Crystal; Space group; Functional; Remark; Result; experiment
Tm5Si3C; P63/mcm; DFT (r2SCAN); 4f moments left out; net moment 0.00 μB/atom; -
Ga₄Ni₃Ge₃; #229; DFT (r2SCAN); -; net moment 0.00 μB/atom; -
AcPoCl; #62; r²SCAN+rVV10; -; "shear modulus 26 GPa; Young's modulus 67 GPa"; -
CsPH₂; #38; DD-RSH-CAM with spin-orbit coupling; -; computed excess of the least direct gap over the band gap by DD-RSH-CAM 0.32 eV; -
Rb2CuAuBr6; C2/m; HSEsol; -; energy of formation -0.98 eV/atom; -
OsRe₃ScSi₂; #38; PBEsol, Reuss's bound at 300 K; -; Reuss bulk modulus at 300 K by PBEsol 256.4 GPa; -
GaGdCs₂O₄; #82; DFT (r2SCAN); the magnetic order is undecided; "largest atomic moment 6.80 μB; magnetisation 0.48 T; lead of parallel spins over the best other order 0.0 meV per magnetic atom"; -
Sn₇Pb₂Cs₄; #44; DFT (r2SCAN); -; "density 4.87 g/cm³; energy above competing phases 0 meV/atom; cohesive energy 2.70 eV/atom"; -
Cu(AsF6)F; Imma; DFT (PBE); -; "largest atomic moment 0.65 μB; magnetisation 0.00 T; lead of parallel spins over the best other order -29 meV per magnetic atom"; -
Pb₃GeO₅; #1; an optimally tuned hybrid (PBE-based, with a spin-orbit correction); -; computed excess of the least direct gap over the band gap, by the optimally tuned hybrid 0.27 eV; -
OsFeBa₂O₆; #225; r²SCAN+U; -; volume 13.0 Å³/atom; -
AgF2; Immm; r²SCAN+rVV10; -; energy of formation -1.29 eV/atom; AgF2 (Pbca): formation enthalpy -354 kJ/mol (298.15 K)